Calculated properties

HSE06 (relaxed in HSE06) predicts that chlorine incorporated in place of oxygen in an amorphous oxide of In, Ga and Zn in the atomic ratio 2:1:1 (n-type limit (EF at the CBM), references ½Cl2 and ½O2) (remark: a learned potential made the glass; not checked against measurements; some of its traps are shallow in r2SCAN, and may ionise in a larger cell) has a std. dev. of formation energy over sites, q = -1 of 0.60 eV.

harmonic transition-state theory on r2SCAN+rVV10//rev-vdW-DF2 predicts that Si2H6(a) → SiH3SiH2(a) + H(a) on the Si-terminated (10-12) face of TaSi2 (remark: the same calculation in rev-vdW-DF2 missed its lab check on barriers; an adsorbate has partly split; it probably has a faster way to split; the saddle is mainly another motion than the bond's breaking; further bonds break past the saddle) has a 200 °C forward rate constant, log10(k/s⁻¹) of 11.8, a 300 °C forward rate constant, log10(k/s⁻¹) of 12.2 and a 400 °C forward rate constant, log10(k/s⁻¹) of 12.4.

rev-vdW-DF2 predicts that CH2N adsorbed on the Cu(111) surface has a net adsorbate charge (Bader partitioning of the electron density) of -0.50 e, a ΔΦ upon adsorption (1 adsorbate per 0.9 nm²) of -0.58 eV and a highest adsorbate normal-mode frequency (harmonic approximation) of 3002 cm⁻¹.

HISS gives nitrogen incorporated in place of oxygen in an amorphous oxide of In, Ga and Zn in the atomic ratio 2:3:1 (O site, original bond lengths Ga–O 1.86 Å, Zn–O 2.05 Å, In–O 2.10 and 2.30 Å) (remark: a learned potential made the glass; not checked against measurements, and a related check on crystals missed; one site in one model) a (+1/-1) CTL below the CBM of 1.17 eV and a (+1/-1) CTL above the VBM of 2.28 eV.

B2GP-PLYP-D3(BJ)//ωB97X-D3(BJ) predicts that the electron-impact fragmentation of IrO(OH) gas into the positive ion IrO⁺ and the negative ion OH⁻ (remark: not checked against measurements) has a thermochemical threshold Eth(0 K) of 12.39 eV.

PBE0-D3(BJ)//ωB97X-D3(BJ) gives gaseous MoCpF (name: (cyclopentadienyl)fluoromolybdenum) (remark: the singlet is spin-contaminated, so the true gap is probably about twice this) a ΔE_elec(singlet − triplet) of 0.20 eV.

r2SCAN-D4//ωB97X-D3(BJ) predicts that the gas-phase dissociative ionization e⁻ + AlH3(OMe2) → AlH3 + Me2O⁺ + 2 e⁻ (remark: not checked against measurements) has a thermochemical threshold Eth(0 K) of 10.46 eV.

rev-vdW-DF2//r2SCAN+rVV10 predicts that the reaction AlCl3 → AlCl2* + Cl* (dissociative adsorption) on pristine amorphous InGaZnO4 (slab area 1.16 nm² per cell) (remark: not checked against measurements; one patch of a glass that a learned potential made) has a reactant adsorption energy (negative if bound) of -3.43 eV and a final-state energy referenced to the separated reactants of -3.65 eV.

HSE06 hybrid DFT predicts that one N atom replacing one O atom in amorphous Ga-Zn oxide (Ga:Zn atomic ratio 1:5) (site: O, original coordination: 2 Ga (1.80, 1.82 Å) + 1 Zn (1.96 Å), Fermi level: CBM, reference states: ½N2 and ½O2) (remark: a learned potential made the glass; not checked against measurements, and a related check on crystals missed; one site in one model; includes a lasting rearrangement of the glass) has a formation energy in charge state +1 of 6.29 eV.

RPBE on r2SCAN+rVV10 geometries predicts that Pb on free-standing 1L h-BN with a V_B whose 3 under-coordinated rim atoms are replaced by O (remark: not checked against measurements; assumes that the spin changes freely) has an Eb for penetration through the sheet, from the landing site of 5.45 eV.

r2SCAN meta-GGA gives As on Si's site in α-quartz SiO2 (space group P3221) (net spin 0 μB at charge +1 and 1 μB at charge 0) (remark: one charge is never the lowest (negative U); such values missed their lab check) a 0 K emission peak width (FWHM) for capture of a CBM electron by the +1 charge state of 0.51 eV.

RPBE//rev-vdW-DF2 predicts that a layer of adsorbed CH3 on Si-terminated ZrSi2(021) (lattice parameters c < a < b) (cell cross-section 0.92 nm^2) (remark: not checked against measurements; the surface itself rearranges; may be far too high, as forms that rebuild the surface were set aside) has an E_ads per adsorbate at 9.8 nm⁻² (average, negative = bound) of -1.51 eV and an E_ads per adsorbate at 10.9 nm⁻² (average, negative = bound) of -1.35 eV.

r2SCAN on HSE06 geometries predicts that Cl on C's site in 4H-SiC (space group P63mc) (4H polytype, charge 0, spin 1/2, on the hexagonal site of C, about Cs symmetry, nucleus: C with 4 Si at 1.88 to 1.89 Å, 4.38 Å from the atom with the most spin) (remark: in a test radical the isotropic part was over 25% off the all-electron value) has a ¹³C isotropic hyperfine parameter a_iso of 22.6 MHz and an anisotropic ¹³C HFC A_aniso (A∥ = A_iso + 2A_aniso) of 1.58 MHz.

HSE06 hybrid DFT gives the H–H complex (H_i–H_i) in cuprite (cuprous oxide) (ground-state configuration in each charge state) (remark: not checked against measurements) a lowest eigenvalue of the elastic dipole tensor in charge state 0 (positive for lattice expansion) of 8.7 eV, a P2 (q = 0), elastic dipole tensor eigenvalue with P1 ≤ P2 ≤ P3 (positive for expansion) of 10.3 eV and a highest principal component of the elastic dipole tensor, P_max (charge state 0, positive for expansion of the host) of 14.9 eV.

r2SCAN+rVV10 gives Al substituting for Sc at the coincidence interface of Al3Sc(111) with two sheets of graphene (most stable site, one antisite atom per 0.87 nm², matched at 3:16 surface cells, rotated by 30°, graphene strained by 1.8% and 1.8%) (remark: an idealized interface, with no sites tried inside the graphene) a shortest Al-Al bond length at the antisite atom of 2.85 Å, a minimum Al-C distance from the antisite atom of 3.54 Å, a QTAIM charge of the Al antisite atom of 0.16 e and a Voronoi polyhedron volume, Al antisite of 20.9 Å³.

r2SCAN+rVV10 gives polar orthorhombic (Pca21) Hf0.5Zr0.5O2 with Ga on 6.25% of the cation sites and compensating vacancies on 1.56% of the O sites ((001) film at +1% biaxial strain, one quasi-random Hf15Zr15Ga2O63 cell, uniform polarization reversal with the polar and spacer layers swapping roles) a mean anion–cation relative displacement of 0.465 Å and a Z* of an anion averaged over its travel of -1.92 e.

rev-vdW-DF2 gives CH2CC adsorbed on the silicon-terminated (021) face of the C49 polymorph of TiSi2 (a axis shortest, b axis longest) a nearest-neighbour C_ads–Si_surf distance of 1.82 Å, a nearest-neighbour C_ads–Ti_surf distance of 2.32 Å, a longest C–C bond in the adsorbed species of 1.43 Å and a C–H bond length in the adsorbate of 1.10 Å.

PBE0-D3(BJ)//ωB97X-D3(BJ) predicts that gas-phase negative ion formation via e⁻ + IrH2F → IrH2⁻ + F (remark: not checked against measurements; a ground state's spin is unsure) has a thermochemical threshold Eth(0 K) of 3.12 eV.

ωB97X-D3(BJ) gives gaseous ZrCl(OH)3⁻ (doublet, anion of: chlorotrihydroxozirconium) (remark: the ion is at best metastable) a Zr–Cl separation of 2.567 Å, a distance from the Zr centre to the nearest ligand O atom of 1.998 Å, a longest centre–ligand distance r_max(Zr–O) of 2.028 Å, a smallest Cl–Zr–O bond angle of 86 °, a largest Cl–Zr–O bond angle of 159 ° and an O-Zr-O bond angle (min.) of 99 °.

ωB97M-V/SMD//B3LYP-D4 gives the aqueous-phase F⁻ attack that cleaves the Si–N bond of the SiN_x model cluster Si(NHSiH3)F2-NHSiH3 (3 additional explicit water molecules, 1 M etchant, associative mechanism) (remark: this method missed its lab check) an electronic energy of INT3 (adduct) relative to the separated reactants of -86.3 kJ mol⁻¹, a ΔE_elec of TS4 (Si–N cleavage) vs. separated reactants of -73.2 kJ mol⁻¹ and an Eel(product complex) − Eel(separated reactants) of -112.1 kJ mol⁻¹.

ωB97M-V/SMD//B3LYP-D4 with 12 explicit outer waters predicts that the RuF5(OH)³⁻ ion in water solution (octahedral, S = 1/2) has an intrinsic atomic orbital charge summed over the explicit outer waters of -0.78 e.

HSE06-D3(BJ)//r2SCAN+rVV10 predicts that the reaction aniline → NHPh* + H* (by N-H scission) on aminated m-HfO2(001) (3.8 μ-NH2 and 3.8 μ-OH per nm²) (simulation cell cross-section 1.06 nm²) (remark: not checked against measurements; the slab has a lower form) has a reaction energy to the adsorbed products, relative to the separated reactants of -0.53 eV.

HSE06 hybrid DFT predicts that V_O with 2 added F near the a-Al2O3/a-InGaZnO4 interface (2.4 Å into the a-InGaZnO4 from interface 1) (remark: one site in one model; a nearby site is lower; a lower state of another sort isn't counted; a lower structure may be missing; not checked against measurements) has an E_bind(2 F) referenced to free atoms, positive for binding, at EF = EV of a-InGaZnO4 of 4.63 eV, an E_bind(2 F) referenced to free atoms, positive for binding, at EF = midgap of a-InGaZnO4 of 7.25 eV and an E_bind(2 F) referenced to free atoms, positive for binding, at EF = EC of a-InGaZnO4 of 9.88 eV.

RPBE on r2SCAN geometries gives substitutional lanthanum on an tungsten site in a-WN (unweighted average over sites) (remark: not checked against measurements; a learned potential made the glass; only 2 sites gave a value; sites were chosen for an easy hop of the host's atom) a dopant–vacancy pair binding energy, adjacent W vacancy, positive if attractive of 0.14 eV.

r2SCAN-D4//ωB97X-D3(BJ) predicts that the gas-phase dissociative ionization e⁻ + Si3H8 → SiH(SiH3)2⁺ + H + 2 e⁻ (remark: not checked against measurements) has a thermochemical threshold Eth(0 K) of 11.05 eV.

r2SCAN+rVV10//rev-vdW-DF2 predicts that Al(CH3CH(CH2)CH3)2* → Al(CH3CH(CH2)CH3)* + CH3CH(CH2)CH3* on the Al/Sc-terminated Al3Sc(111) surface (remark: this method puts whole depositions too far uphill) has an energy change of the surface reaction, each species adsorbed on its own of 0.00 eV.

HSE06 hybrid DFT predicts that an Ag dopant on an Y site (Ag_Y) in cubic yttrium oxide (site 8a, first coordination shell 6 × O, average site–O distance 2.28 Å) (remark: less sure for a partly filled d or f shell; the host's gap may be too narrow) has a (-1/-2) CTL above the VBM of 2.38 eV and a (-1/-2) CTL below the CBM of 3.27 eV.

harmonic transition-state theory on RPBE//rev-vdW-DF2 predicts that the reaction CHCHCHCHCCHC* + O* → CHCCHCHCCHC* + OH* on the Ru(10-11) surface has a log10 of the forward rate constant in site⁻¹ s⁻¹ at 200 °C and unit coverages of -0.8, a log10 of the forward rate constant in site⁻¹ s⁻¹ at 300 °C and unit coverages of 1.7, a log10 of the forward rate constant in site⁻¹ s⁻¹ at 400 °C and unit coverages of 3.4 and a log10 of the reverse rate coefficient in s⁻¹ per surface site at 300 °C, for unit coverages of the reacting species of 2.8.

RPBE//rev-vdW-DF2 gives Ni(dmap)2 adsorbed on Ni-terminated δ-Ni2Si(100) (axes b < a < c) precovered with 5.1 I per nm² (1.57 nm² cell, dmap: 1-dimethylamino-2-propoxide) (remark: a rough estimate, and no saddle) an E_pen through the adlayer (relative to the gas phase) of 4.03 eV.

r2SCAN meta-GGA gives an O atom (bonded to 3 Ga; 3.70 Å from the defect) at interstitial H (charge +1; as a hydroxyl; nearest metals Ga at 2.5 Å, Ga at 2.5 Å, Zn at 2.5 Å, Zn at 2.5 Å and Ga at 2.6 Å) in amorphous ternary oxide containing gallium and zinc in a mole ratio of 5 to 1 (remark: such values missed their lab check; a learned potential made the glass; includes a lasting rearrangement of the glass) a ¹⁷O NMR quadrupolar coupling parameter C_Q of 5.25 MHz and an asymmetry ηQ of the quadrupole coupling tensor of 0.11.

r2SCAN meta-GGA predicts that an extra Li atom in amorphous AlN (charge +1, mean over cells' lowest sites) (remark: a learned potential made the glass) has a Bader charge on the Li atom of 0.87 e and a net magnetic moment (spin) of 0 Bohr magnetons.

optB88-vdW//rev-vdW-DF2 gives decomposition of adsorbed Al(CH2CHCH2)(C2H5)2 to adsorbed Al(CH2CHCH2)(C2H5) and adsorbed C2H5 on Al/Co-terminated CoAl(110) (remark: the same calculation in rev-vdW-DF2 missed its lab check; a bond is so stretched that an adsorbate may be little more than its pieces; close to its periodic image, so may depend on the cell's size; the barrier may be far too high, as the path may not begin at the reactant's lowest pose; the path may not begin at the reactant's pose) an Ea from the adsorbed reactant of 0.47 eV.